Computed values

Task: estimate the r2SCAN + spin-orbit coupling result for orthorhombic rubidium sulfide (Rb2S3) (Cmc21, #36).
Answer: intrinsic Seebeck coefficient at 900 K with DOS scattering -918 μV/K

Task: estimate the HSE06 + spin-orbit coupling result for antiperovskite Sr3SbN (Pm-3m, #221).
Answer: intrinsic Seebeck coefficient at 600 K with DOS scattering -62 μV/K and intrinsic Seebeck coefficient at 900 K with DOS scattering -102 μV/K

Q: What does r2SCAN + spin-orbit coupling give for B2 BaTe (remark: The undoped crystal's own electrons and holes change the coefficient by 10 μV/K or more up to 10¹⁸ per cm³ at 900 K, and the second set's often at heavier doping and lower temperature too. Those values hang on the gap, and on giving electrons and holes the same relaxation time. r2SCAN usually makes a gap too narrow. HSE06 gives these bands a gap of 1.42 eV)?
A: The intrinsic Seebeck coefficient at 600 K with DOS scattering is -220 μV/K and the intrinsic Seebeck coefficient at 900 K with DOS scattering is -227 μV/K.

Task: estimate the r2SCAN + spin-orbit coupling result for tetragonal W2CuYBa4O12 (P4/mmm, #123) (remark: The undoped crystal's own electrons and holes change the coefficient by 10 μV/K or more up to 10²⁰ per cm³ at 300 K, up to 10²¹ at 600 K and up to 10²¹ at 900 K, and the second set's often at heavier doping and lower temperature too. Those values, of which some even have their sign reversed, hang on the gap, and on giving electrons and holes the same relaxation time. r2SCAN usually makes a gap too narrow. HSE06 gives these bands a gap of 1.37 eV).
Answer: intrinsic Seebeck coefficient at room temperature with DOS scattering -259 μV/K, intrinsic Seebeck coefficient at 600 K with DOS scattering -178 μV/K and intrinsic Seebeck coefficient at 900 K with DOS scattering -143 μV/K